Computed values

Co₄BC in I422 was studied in GGA-PBEsol (remark: doubtful), where its net magnetization equals 0.7 μB/atom.
MnFCl in F4̄3m was studied in GGA-PBEsol (remark: not the ground state), where its net magnetization equals 1.7 μB/atom.
SnTa₂CGe₂ in I4̄m2 was studied in r²SCAN, where its average DOS within approximately ±0.2 eV of the Fermi level equals 0.570 states/eV per atom.
ordered W₀.₂₅Mo₀.₇₅S₁.₇₅Se₀.₂₅ in P3m1 (-4.5% uniaxial strain along [1-100]) was studied in PBE+D3(BJ), where its lattice parameter a equals 3.068 Å, its unit-cell parameter c equals 24.46 Å, its ρ equals 6.276 g/cc, its nearest-neighbor distance averaged over all atoms equals 2.378 Å, its minimum first-shell distance around S equals 2.361 Å and its distance from S to its farthest first-shell neighbor equals 2.412 Å.